When the chlorine–vacancy complex (Cl(O)–V(O)) in monoclinic ZrO2 (charge +2, spin 1/2, on the O site with 3 Zr at a mean 2.09 Å and the O site with 3 Zr at a mean 2.09 Å, about C1 symmetry, nucleus: Zr with 5 O at 2.02 to 2.14 Å and 1 Cl at 2.43 Å, 3.61 Å from the atom with the most spin) is calculated with DD-PBE0 on HSE06 geometries (remark: hardly checked against measurements for such a metal; the orbital term is left out, and may be large; the isotropic part lacks core polarization), the ⁹¹Zr dipolar hyperfine term T (A∥ = a_iso + 2T) is -6.68 MHz.